tetragonal Ba3Fe2O6 (barium iron oxide) (#139) by r2SCAN+U (on a learned potential's structures, which DFT didn't relax again where its forces were small, with any size correction from that potential's own relaxations) (remark: here with no correction for the supercell's size) => migration barrier for interstitial H in all three directions 1.638 eV
hexagonal MgTa2N3 (magnesium tantalum nitride) (#193), interstitial Fe atom by the study of a defect (r2SCAN, against HSE06's band edges) => defect's formation energy in mid-gap, under the growth that favours it 8.98 eV, interstitial's formation energy in mid-gap, from its element 8.98 eV